Calculated properties

compound	theory	remark	enthalpy of activation at 298 K (one step) [kJ mol⁻¹]	ΔS^‡ for one step at 298 K, 1 bar [J/(mol K)]
gas-phase reaction ZnH(NH2) → Zn + NH3	PBE0-D3(BJ)	not checked against measurements	261.8	4